DFT results

the B19 MoIr (100) surface [Pmma] was studied in PBE, where its surface energy per unit area equals 2.5 J/m². The (110) surface of YMgPb [I4/mmm] was studied in PBE, where its surface energy per unit area equals 0.8 J/m². Within PBE, the BaAg2Si2 (103) surface [I4/mmm] is found to have a surface energy per unit area of 0.7 J/m². the ThIrSi3 (100) surface [I4mm] was studied in r2SCAN, where its surface energy per unit area equals 1.4 J/m². the RbBaPt4 (111) surface [F-43m] was studied in r2SCAN+rVV10, where its surface energy per unit area equals 1.1 J/m². Within r2SCAN+rVV10, the ThCu2As2 (01-12) surface [P-3m1] is found to have a surface energy per unit area of 0.9 J/m². Within r2SCAN, the YAlGe (130) surface [Cmcm] is found to have a surface energy per unit area of 1.0 J/m². Within r2SCAN, the LiDySe2 (0001) surface [R-3m] (another cut) (remark: may be polar) is found to have a surface energy per unit area of 1.0 J/m². Within r2SCAN+rVV10, the (111) surface of HfAsSe [P4/nmm] is found to have a surface energy per unit area of 0.7 J/m². The (110) surface of Pd2B [Pnnm] was studied in r2SCAN+rVV10, where its surface energy per unit area equals 1.8 J/m². Within r2SCAN, the Rb2Zr11NbTe8 (001) surface [Cmmm] (another cut) is found to have a surface energy per unit area of 0.3 J/m². Within PBE, the BaPdSi3 (110) surface [I4mm] is found to have a surface energy per unit area of 0.7 J/m². the NiAs-type PtSn (11-20) surface [P63/mmc] was studied in PBE, where its surface energy per unit area equals 1.0 J/m². Within r2SCAN+rVV10, the Ba5Si3 (112) surface [I4/mcm] is found to have a surface energy per unit area of 0.6 J/m². the Ca4Rh3H12 (110) surface [Im-3m] (another cut) was studied in r2SCAN+rVV10, where its surface energy per unit area equals 1.1 J/m². Within r2SCAN+rVV10, the Ce3Ru2B2N3 (001) surface [I4/mmm] is found to have a surface energy per unit area of 1.2 J/m².